Computed values

Within optPBE-vdW, Fe2AgMg3 (P4/mmm) is found to have a volume of 16.3 Å³/atom.

As2SO2 (C2) (biaxial ε∥ = +4.5%, (001) plane) was studied in PET-MAD-S 1.6+D3(BJ) (machine-learned potential), where its volume equals 20.7 Å³/atom.

Fe2AuPdNi4 (P4/mmm) was studied in PBEsol, where its volume equals 12.1 Å³/atom.

Na2AuGaF6 (C2/m) (-0.5% biaxial strain in the (100) plane) was studied in HSE06, where its volume equals 14.7 Å³/atom.